{"compound": "Sn4SbTe3", "space_group": "R-3m", "system": "(01-15) surface", "method": "r²SCAN+rVV10", "WF [eV]": 4.5}
{"compound": "ZrNb2C3", "space_group": "Immm", "system": "(103) surface", "method": "r2SCAN", "WF [eV]": 3.4}
{"compound": "antiperovskite La3AlN(211) surface", "space_group": "Pm-3m", "method": "r2SCAN", "WF [eV]": 2.5}
{"compound": "BaHg2Sn2(40-1) surface", "space_group": "C2/m", "method": "r2SCAN", "WF [eV]": 3.5}
{"compound": "V3InN(310) surface", "space_group": "Pm-3m", "method": "r2SCAN", "WF [eV]": 4.0}
{"compound": "Ti2AlC MAX phase(10-10) surface", "space_group": "P6_3/mmc", "method": "r2SCAN", "WF [eV]": 4.1}
{"compound": "MgPd2Sb(210) surface", "space_group": "Fm-3m", "method": "r2SCAN", "WF [eV]": 4.3}
{"compound": "LiCa3Ga3(10-1) surface", "space_group": "C2/m", "method": "PBEsol", "WF [eV]": 2.7}
{"compound": "Sr2RhHfO6(31-1) surface", "space_group": "C2/m", "method": "r2SCAN", "WF [eV]": 5.1}
{"compound": "Mn6FeRh", "space_group": "P4/mmm", "system": "(201) surface", "method": "r2SCAN", "WF [eV]": 4.6}
{"compound": "TaMo7(010) surface", "space_group": "Immm", "method": "r2SCAN", "WF [eV]": 4.5}
{"compound": "Cu3Au-type Mg3In(111) surface", "method": "r2SCAN", "WF [eV]": 3.8}
{"compound": "CrB-type HfAl", "space_group": "Cmcm", "system": "(021) surface", "method": "r2SCAN", "WF [eV]": 4.5}
{"compound": "CdI2-type RhTe2(0001) surface", "method": "r²SCAN+rVV10", "WF [eV]": 5.2}
{"compound": "Sc2TaOs3(100) surface", "space_group": "Cmmm", "method": "r2SCAN", "WF [eV]": 4.5}
{"compound": "ScTaRu2(331) surface", "space_group": "Fm-3m", "method": "PBEsol", "WF [eV]": 4.0}
{"compound": "YMn6Sn6", "space_group": "P6/mmm", "system": "(10-11) surface", "method": "r2SCAN", "WF [eV]": 4.3}
{"compound": "CaMg8(411) surface", "space_group": "I4/mmm", "method": "r2SCAN", "WF [eV]": 3.5}
{"compound": "Y5Pb3(0001) surface", "space_group": "P6_3/mcm", "method": "r2SCAN", "WF [eV]": 2.6}
{"compound": "Th3OsTe2(10-1) surface", "space_group": "C2/m", "method": "r2SCAN", "WF [eV]": 3.3}
{"compound": "Y11Ge10(213) surface", "space_group": "I4/mmm", "method": "r2SCAN", "WF [eV]": 3.1}
{"compound": "Os3Si7(211) surface", "space_group": "Im-3m", "method": "r2SCAN", "WF [eV]": 4.9}
{"compound": "L12 Ni3Si(221) surface", "system": "spin-unpolarized", "method": "r²SCAN+rVV10", "WF [eV]": 4.8}
{"compound": "Li3MgAu2(010) surface", "space_group": "C2/m", "method": "r2SCAN", "WF [eV]": 3.2}